Calculations on LiCuO2 [C2/m] with HSEsol yield a computed band gap of 2.41 eV.
With DFT (r2SCAN), we obtain for La3GeC(100) surface [Pnma] a surface energy of 0.63 J/m2.
With DFT (r2SCAN), we obtain for the (13-3) surface of CsRb11(OCN)12 [C2] a surface energy of 0.19 J/m2.
With r²SCAN+rVV10, we obtain for Sb2TeSe2 [R3m] a shear modulus of 21 GPa and a Young's modulus of 52 GPa.
Calculations on MnMo2O4 [Fd-3m] with r²SCAN+U (remark: the magnetic order is undecided) yield a largest atomic moment of 4.08 μB, a magnetisation of 0.00 T and a lead of parallel spins over the best other order of -138 meV per magnetic atom.
Calculations on YPtPb [F-43m] with DFT (PBEsol) yield a bulk modulus of 95 GPa.
With DFT (r2SCAN), we obtain for Be3Ta2N4 [P63/mmc] a net moment of 0.00 μB/atom.
Calculations on CaPt6Hg3B2 [P6/mmm] (face: (0 0 1)) with DFT (r2SCAN) yield a mean surface energy of the equilibrium shape of 1.17 J/m², a flatness of the equilibrium shape of 1.08, an elongation of the equilibrium shape of 1, a sphericity of the equilibrium shape of 0.97, a formation energy of a 5 nm particle of -0.337 eV per atom and a share of the equilibrium shape on {0001} of 18 %.
With r²SCAN+U, we obtain for Ba2NiPtO6 [P31m] an energy of formation of -1.84 eV/atom.
Calculations on TaCo3 [P6_3/mmc] with DFT (r2SCAN) yield a shear modulus of 107 GPa and a Young's modulus of 274 GPa.
With DFT (r2SCAN), we obtain for Na2RuNbO6 [Imma] a net moment of 0.00 μB/atom.
With DFT (r2SCAN), we obtain for SnIr3Te5 [P2/m] a net moment of 0.00 μB/atom.